Calculations on Li$_{4}$CuNF$_{2}$ (space group Immm) with r²SCAN yield a directional harmonic mean hole mass ⟨1/m$_{h}$*⟩⁻¹ of 0.953 m₀.
Calculations on Li$_{3}$SbTe$_{4}$ (space group I$\bar{4}$2m) with HSE12s yield a computed band gap of 1.52 eV.
With SevenNet-0 (machine-learned potential), we obtain for HfNb4Mo (space group Amm2) a bulk modulus B of 174 GPa.
Calculations on Ta$_{2}$HfSiC$_{4}$ (space group P3m1) with SCAN yield a computed band gap of 0.00 eV.
Calculations on ZrTi2Se6 (space group P-3m1) with r2SCAN+D3(BJ) yield a DOS near E$_{F}$ (about ±0.2 eV) of 0.153 states/eV per atom.
With PBEsol, we obtain for Ga$_{2}$Al$_{4}$AsSb$_{5}$ (space group P3m1) a C33 of 108.8 GPa, a C44 of 27.43 GPa, a Poisson's ratio from the Hill-averaged bulk and shear moduli of 0.264, a Vickers hardness H$_{V}$ from an empirical formula of 4.682 GPa, a longitudinal wave speed c$_{L}$ in a polycrystal of 4.576 km s⁻¹ and a S-wave velocity of the polycrystalline material of 2.590 km s⁻¹.
Calculations on BaAuZn2 (space group R-3m) with HSE06 yield a C13 of 18.08 GPa, a C33 of 62.91 GPa, a C44 of 6.13 GPa, a Poisson's ratio from the Hill-averaged bulk and shear moduli of 0.353, a longitudinal wave speed c$_{L}$ in a polycrystal of 2.949 km s⁻¹ and a S-wave velocity of the polycrystalline material of 1.406 km s⁻¹.
Calculations on Rb2ZnGeSe4 (space group I-42m) with r2SCAN+rVV10 yield an electron band mass of 0.51 m₀.
Calculations on Ba$_{2}$CaSnTe$_{4}$ (space group P2/m) with SevenNet-l3i5 (machine-learned potential) yield a softest optical mode frequency at q = 0 (negative if unstable) of 21.01 cm-1.
With r2SCAN+D3(BJ), we obtain for BeCdSSe (space group Pmc2$_{1}$) a directional harmonic mean hole mass ⟨1/m$_{h}$*⟩⁻¹ of 0.481 m₀.
With PBEsol, we obtain for BaCuGa (space group P4/nmm) (on the lattice of BaPdGa) an average distance from each atom to its closest neighbor of 2.794 Å and an average nearest-neighbor distance at the 4-coordinate Cu site of 2.540 Å.
With SevenNet-0 (machine-learned potential), we obtain for Ca$_{2}$Y$_{4}$SO$_{7}$ (space group R3m) a bulk modulus B of 100 GPa.
Calculations on GaAl$_{2}$N$_{3}$ (space group I4/mmm) (at 5 GPa) with r²SCAN yield a volume of 8.5 Å³/atom.
With PBEsol, we obtain for La$_{2}$Sc$_{3}$In$_{2}$N$_{7}$ (space group R3m) an electron band mass of 0.42 m₀.
Calculations on ZnO (-0.5% uniaxial strain along [1-100]) with optB88-vdW yield a softest optical mode frequency at q = 0 (negative if unstable) of 90.76 cm-1.
With SevenNet-l3i5 (machine-learned potential), we obtain for YPd$_{7}$ (space group Fm$\bar{3}$m) a formation energy from the elements of -0.43 eV per atom.